Formula	Space group	Case	Theory	Result
cubic antiperovskite manganese copper nitride (1 0 0)	-	-	RPBE	DFT (RPBE) adsorption energy for H* -0.30 eV; DFT (RPBE) adsorption energy for N* -0.80 eV; RPBE adsorption energy difference E$_{ads}$(H) − E$_{ads}$(N) 0.498 eV
CuAl2-type iron digermanide (1 0 1)	-	slab: large	RPBE	DFT (RPBE) adsorption energy for H* 0.082 eV
NiV$_9$O$_{15}$ (0 1 $\bar{2}$)	P$\bar{1}$	-	RPBE	DFT (RPBE) adsorption energy for H* 0.12 eV; DFT (RPBE) adsorption energy for N* 0.31 eV; RPBE adsorption energy difference E$_{ads}$(H) − E$_{ads}$(N) -0.19 eV
VNi$_5$Cu$_2$ (0 0 1)	I4/mmm	-	RPBE	DFT (RPBE) adsorption energy for H* -0.32 eV
LaHgGa (10$\bar{1}$2)	P6$_3$mc	-	RPBE	DFT (RPBE) adsorption energy for H* -0.465 eV; E$_{ads}$ of CO (RPBE) -0.87 eV; ΔE_H* − ΔE_CO* from RPBE 0.40 eV
CsCl-type PdCu (1 1 0)	-	-	RPBE	DFT (RPBE) adsorption energy for H* -0.39 eV
Ti$_3$SnO$_8$ (1 0 0)	P2/m	-	RPBE	DFT (RPBE) adsorption energy for H* 0.07 eV
AlTi$_3$N$_4$ (1 0 0)	Pm$\bar{3}$m	-	RPBE	DFT (RPBE) adsorption energy for H* -0.601 eV